Computed values

Within r2SCAN, AgGa3Al3 [No. 2] is found to have a Drude plasma energy ħΩ_p of 7.84 eV, an rms Fermi velocity ⟨v_F²⟩^(1/2) of 10.7 ×10⁵ m/s, an electrical resistivity times electron MFP of 9.13 ×10⁻¹⁶ Ω m², a lowest plasma frequency ω_p of 7.47 eV, an ω_p,max of 8.13 eV and a figure of merit ρλ along the optimal transport axis of 8.59 ×10⁻¹⁶ Ω m².
Ba7Nb6O21 [No. 166] was studied in r2SCAN, where its Drude plasma energy ħΩ_p equals 1.79 eV, its rms Fermi velocity ⟨v_F²⟩^(1/2) equals 3.80 ×10⁵ m/s, its electrical resistivity times electron MFP equals 58.6 ×10⁻¹⁶ Ω m², its lowest plasma frequency ω_p equals 0.03 eV, its ω_p,max equals 2.19 eV and its figure of merit ρλ along the optimal transport axis equals 39.1 ×10⁻¹⁶ Ω m².
AuZn15 [P-6m2] was studied in r2SCAN, where its Drude plasma energy ħΩ_p equals 6.90 eV, its rms Fermi velocity ⟨v_F²⟩^(1/2) equals 11.9 ×10⁵ m/s, its electrical resistivity times electron MFP equals 13.1 ×10⁻¹⁶ Ω m², its lowest plasma frequency ω_p equals 6.56 eV, its ω_p,max equals 7.53 eV and its figure of merit ρλ along the optimal transport axis equals 11.1 ×10⁻¹⁶ Ω m².
Within r2SCAN, CaYZnGa [No. 216] is found to have a Drude plasma energy ħΩ_p of 4.18 eV, an rms Fermi velocity ⟨v_F²⟩^(1/2) of 6.34 ×10⁵ m/s and an electrical resistivity times electron MFP of 19.2 ×10⁻¹⁶ Ω m².
La4Pd10In21 [No. 12] was studied in r2SCAN, where its Drude plasma energy ħΩ_p equals 3.31 eV, its rms Fermi velocity ⟨v_F²⟩^(1/2) equals 5.32 ×10⁵ m/s, its electrical resistivity times electron MFP equals 25.7 ×10⁻¹⁶ Ω m², its lowest plasma frequency ω_p equals 1.94 eV, its ω_p,max equals 4.94 eV and its figure of merit ρλ along the optimal transport axis equals 12.2 ×10⁻¹⁶ Ω m².
Within r2SCAN, Zr4C3As [No. 194] is found to have a Drude plasma energy ħΩ_p of 3.84 eV, an rms Fermi velocity ⟨v_F²⟩^(1/2) of 6.05 ×10⁵ m/s, an electrical resistivity times electron MFP of 20.6 ×10⁻¹⁶ Ω m², a lowest plasma frequency ω_p of 2.03 eV, an ω_p,max of 4.48 eV and a figure of merit ρλ along the optimal transport axis of 15.1 ×10⁻¹⁶ Ω m².
Within r2SCAN, Ti2FeGa [No. 123] is found to have a Drude plasma energy ħΩ_p of 2.94 eV, an rms Fermi velocity ⟨v_F²⟩^(1/2) of 3.31 ×10⁵ m/s, an electrical resistivity times electron MFP of 20.1 ×10⁻¹⁶ Ω m², a lowest plasma frequency ω_p of 1.88 eV, an ω_p,max of 3.35 eV and a figure of merit ρλ along the optimal transport axis of 15.7 ×10⁻¹⁶ Ω m².
CaMg4Sn5 [No. 123] was studied in r2SCAN, where its Drude plasma energy ħΩ_p equals 7.83 eV, its rms Fermi velocity ⟨v_F²⟩^(1/2) equals 11.3 ×10⁵ m/s, its electrical resistivity times electron MFP equals 9.44 ×10⁻¹⁶ Ω m², its lowest plasma frequency ω_p equals 5.66 eV, its ω_p,max equals 8.72 eV and its figure of merit ρλ along the optimal transport axis equals 7.94 ×10⁻¹⁶ Ω m².
Within r2SCAN, Sc4Rh2PtZn [No. 166] is found to have a Drude plasma energy ħΩ_p of 4.72 eV, an rms Fermi velocity ⟨v_F²⟩^(1/2) of 5.84 ×10⁵ m/s, an electrical resistivity times electron MFP of 13.4 ×10⁻¹⁶ Ω m², a lowest plasma frequency ω_p of 4.63 eV, an ω_p,max of 4.76 eV and a figure of merit ρλ along the optimal transport axis of 13.3 ×10⁻¹⁶ Ω m².
Within r2SCAN, Sc6Ni5Ga [No. 65] is found to have a Drude plasma energy ħΩ_p of 5.01 eV, an rms Fermi velocity ⟨v_F²⟩^(1/2) of 4.72 ×10⁵ m/s, an electrical resistivity times electron MFP of 9.63 ×10⁻¹⁶ Ω m², a lowest plasma frequency ω_p of 4.71 eV, an ω_p,max of 5.18 eV and a figure of merit ρλ along the optimal transport axis of 8.95 ×10⁻¹⁶ Ω m².
Within r2SCAN, Sr2Ni3PdGe4 [P-4m2] is found to have a Drude plasma energy ħΩ_p of 4.61 eV, an rms Fermi velocity ⟨v_F²⟩^(1/2) of 5.30 ×10⁵ m/s, an electrical resistivity times electron MFP of 12.6 ×10⁻¹⁶ Ω m², a lowest plasma frequency ω_p of 3.11 eV, an ω_p,max of 5.20 eV and a figure of merit ρλ along the optimal transport axis of 9.57 ×10⁻¹⁶ Ω m².
Within r2SCAN, Cr3Co2N [P4132] is found to have a Drude plasma energy ħΩ_p of 1.28 eV, an rms Fermi velocity ⟨v_F²⟩^(1/2) of 1.18 ×10⁵ m/s, an electrical resistivity times electron MFP of 39.1 ×10⁻¹⁶ Ω m² and a current spin polarization of 51 %.
Within r2SCAN, NbPt12Zn3 [No. 123] is found to have a Drude plasma energy ħΩ_p of 4.08 eV, an rms Fermi velocity ⟨v_F²⟩^(1/2) of 3.65 ×10⁵ m/s, an electrical resistivity times electron MFP of 11.7 ×10⁻¹⁶ Ω m², a lowest plasma frequency ω_p of 3.17 eV, an ω_p,max of 4.46 eV and a figure of merit ρλ along the optimal transport axis of 9.87 ×10⁻¹⁶ Ω m².
Within r2SCAN, YbNi3 [No. 166] is found to have a Drude plasma energy ħΩ_p of 2.68 eV, an rms Fermi velocity ⟨v_F²⟩^(1/2) of 1.40 ×10⁵ m/s, an electrical resistivity times electron MFP of 14.8 ×10⁻¹⁶ Ω m², a lowest plasma frequency ω_p of 2.28 eV, an ω_p,max of 2.85 eV and a figure of merit ρλ along the optimal transport axis of 13.8 ×10⁻¹⁶ Ω m².
Within r2SCAN, Sr4ZnGa2 [No. 139] is found to have a Drude plasma energy ħΩ_p of 2.41 eV, an rms Fermi velocity ⟨v_F²⟩^(1/2) of 3.71 ×10⁵ m/s, an electrical resistivity times electron MFP of 33.5 ×10⁻¹⁶ Ω m², a lowest plasma frequency ω_p of 1.58 eV, an ω_p,max of 2.73 eV and a figure of merit ρλ along the optimal transport axis of 26.8 ×10⁻¹⁶ Ω m².
Sr3P [Pnma] was studied in r2SCAN+rVV10, where its Drude plasma energy ħΩ_p equals 0.49 eV, its rms Fermi velocity ⟨v_F²⟩^(1/2) equals 1.82 ×10⁵ m/s, its electrical resistivity times electron MFP equals 443 ×10⁻¹⁶ Ω m², its lowest plasma frequency ω_p equals 0.33 eV, its ω_p,max equals 0.67 eV and its figure of merit ρλ along the optimal transport axis equals 243 ×10⁻¹⁶ Ω m².
Zn5Ga2Al [No. 55] was studied in r2SCAN, where its Drude plasma energy ħΩ_p equals 10.49 eV, its rms Fermi velocity ⟨v_F²⟩^(1/2) equals 15.2 ×10⁵ m/s, its electrical resistivity times electron MFP equals 7.01 ×10⁻¹⁶ Ω m², its lowest plasma frequency ω_p equals 10.02 eV, its ω_p,max equals 11.11 eV and its figure of merit ρλ along the optimal transport axis equals 6.30 ×10⁻¹⁶ Ω m².
C14 Laves phase TiFe2 was studied in r2SCAN, where its Drude plasma energy ħΩ_p equals 3.01 eV, its rms Fermi velocity ⟨v_F²⟩^(1/2) equals 3.10 ×10⁵ m/s, its electrical resistivity times electron MFP equals 18.0 ×10⁻¹⁶ Ω m², its lowest plasma frequency ω_p equals 2.77 eV, its ω_p,max equals 3.43 eV and its figure of merit ρλ along the optimal transport axis equals 13.5 ×10⁻¹⁶ Ω m².
MgNiIr2 [No. 8] was studied in r2SCAN, where its Drude plasma energy ħΩ_p equals 4.44 eV, its rms Fermi velocity ⟨v_F²⟩^(1/2) equals 4.21 ×10⁵ m/s, its electrical resistivity times electron MFP equals 11.3 ×10⁻¹⁶ Ω m², its lowest plasma frequency ω_p equals 3.29 eV, its ω_p,max equals 5.78 eV and its figure of merit ρλ along the optimal transport axis equals 7.36 ×10⁻¹⁶ Ω m².
Within r2SCAN, Ba2AuZn6Ga [No. 12] is found to have a Drude plasma energy ħΩ_p of 3.03 eV, an rms Fermi velocity ⟨v_F²⟩^(1/2) of 4.47 ×10⁵ m/s, an electrical resistivity times electron MFP of 25.4 ×10⁻¹⁶ Ω m², a lowest plasma frequency ω_p of 2.47 eV, an ω_p,max of 3.28 eV and a figure of merit ρλ along the optimal transport axis of 21.5 ×10⁻¹⁶ Ω m².
Y4SnBi3 [No. 221] was studied in r2SCAN+rVV10, where its Drude plasma energy ħΩ_p equals 3.18 eV, its rms Fermi velocity ⟨v_F²⟩^(1/2) equals 6.68 ×10⁵ m/s and its electrical resistivity times electron MFP equals 33.0 ×10⁻¹⁶ Ω m².
Within r2SCAN+rVV10, InGa2Te4 [No. 121] is found to have a Drude plasma energy ħΩ_p of 2.97 eV, an rms Fermi velocity ⟨v_F²⟩^(1/2) of 5.60 ×10⁵ m/s, an electrical resistivity times electron MFP of 33.2 ×10⁻¹⁶ Ω m², a lowest plasma frequency ω_p of 1.63 eV, an ω_p,max of 3.46 eV and a figure of merit ρλ along the optimal transport axis of 25.5 ×10⁻¹⁶ Ω m².
TaV2Mo6 [No. 2] was studied in r2SCAN, where its Drude plasma energy ħΩ_p equals 6.68 eV, its rms Fermi velocity ⟨v_F²⟩^(1/2) equals 6.99 ×10⁵ m/s, its electrical resistivity times electron MFP equals 8.26 ×10⁻¹⁶ Ω m², its lowest plasma frequency ω_p equals 6.10 eV, its ω_p,max equals 7.28 eV and its figure of merit ρλ along the optimal transport axis equals 7.04 ×10⁻¹⁶ Ω m².
Within r2SCAN, CaLaNi4In2 [No. 25] is found to have a Drude plasma energy ħΩ_p of 3.64 eV, an rms Fermi velocity ⟨v_F²⟩^(1/2) of 3.65 ×10⁵ m/s, an electrical resistivity times electron MFP of 14.8 ×10⁻¹⁶ Ω m², a lowest plasma frequency ω_p of 3.54 eV, an ω_p,max of 3.75 eV and a figure of merit ρλ along the optimal transport axis of 13.6 ×10⁻¹⁶ Ω m².
Within r2SCAN, Ti2MnPdSb2 [No. 160] is found to have a Drude plasma energy ħΩ_p of 1.33 eV, an rms Fermi velocity ⟨v_F²⟩^(1/2) of 1.94 ×10⁵ m/s, an electrical resistivity times electron MFP of 65.4 ×10⁻¹⁶ Ω m², a lowest plasma frequency ω_p of 0.52 eV, an ω_p,max of 1.59 eV and a figure of merit ρλ along the optimal transport axis of 48.5 ×10⁻¹⁶ Ω m².
Hf2Pd5Pt5 [No. 12] was studied in r2SCAN, where its Drude plasma energy ħΩ_p equals 3.38 eV, its rms Fermi velocity ⟨v_F²⟩^(1/2) equals 3.31 ×10⁵ m/s, its electrical resistivity times electron MFP equals 16.4 ×10⁻¹⁶ Ω m², its lowest plasma frequency ω_p equals 3.15 eV, its ω_p,max equals 3.57 eV and its figure of merit ρλ along the optimal transport axis equals 15.7 ×10⁻¹⁶ Ω m².
Within r2SCAN, TiRh2Zn [Fm-3m] is found to have a Drude plasma energy ħΩ_p of 2.46 eV, an rms Fermi velocity ⟨v_F²⟩^(1/2) of 5.35 ×10⁵ m/s and an electrical resistivity times electron MFP of 45.3 ×10⁻¹⁶ Ω m².
LaAg2In2 [No. 139] was studied in r2SCAN, where its Drude plasma energy ħΩ_p equals 5.18 eV, its rms Fermi velocity ⟨v_F²⟩^(1/2) equals 6.92 ×10⁵ m/s, its electrical resistivity times electron MFP equals 13.3 ×10⁻¹⁶ Ω m², its lowest plasma frequency ω_p equals 4.11 eV, its ω_p,max equals 5.63 eV and its figure of merit ρλ along the optimal transport axis equals 11.4 ×10⁻¹⁶ Ω m².
Within r2SCAN, BaAg5Sn7 [No. 44] is found to have a Drude plasma energy ħΩ_p of 3.99 eV, an rms Fermi velocity ⟨v_F²⟩^(1/2) of 6.64 ×10⁵ m/s, an electrical resistivity times electron MFP of 22.0 ×10⁻¹⁶ Ω m², a lowest plasma frequency ω_p of 3.90 eV, an ω_p,max of 4.05 eV and a figure of merit ρλ along the optimal transport axis of 21.1 ×10⁻¹⁶ Ω m².
Within r2SCAN, FeNi2Pt3 [No. 65] is found to have a Drude plasma energy ħΩ_p of 5.68 eV, an rms Fermi velocity ⟨v_F²⟩^(1/2) of 4.80 ×10⁵ m/s, an electrical resistivity times electron MFP of 9.82 ×10⁻¹⁶ Ω m², a lowest plasma frequency ω_p of 5.22 eV, an ω_p,max of 5.97 eV and a figure of merit ρλ along the optimal transport axis of 8.68 ×10⁻¹⁶ Ω m².
Sc3Ge2S [No. 71] was studied in r2SCAN, where its Drude plasma energy ħΩ_p equals 3.64 eV, its rms Fermi velocity ⟨v_F²⟩^(1/2) equals 4.88 ×10⁵ m/s, its electrical resistivity times electron MFP equals 19.7 ×10⁻¹⁶ Ω m², its lowest plasma frequency ω_p equals 2.60 eV, its ω_p,max equals 4.60 eV and its figure of merit ρλ along the optimal transport axis equals 13.1 ×10⁻¹⁶ Ω m².
Within r2SCAN, Ca3Sn5 [No. 63] is found to have a Drude plasma energy ħΩ_p of 3.20 eV, an rms Fermi velocity ⟨v_F²⟩^(1/2) of 5.54 ×10⁵ m/s, an electrical resistivity times electron MFP of 28.4 ×10⁻¹⁶ Ω m², a lowest plasma frequency ω_p of 2.76 eV, an ω_p,max of 3.49 eV and a figure of merit ρλ along the optimal transport axis of 25.1 ×10⁻¹⁶ Ω m².